[HSE06] Gd₃H₂C₃O₁₁ [P3]: theoretical smallest direct gap = 5.99 eV, density = 5.66 g/cc, energy relative to competing phases = 65 meV/atom
[HSE06] Cu₂SiO₃ [P222₁]: theoretical smallest direct gap = 3.50 eV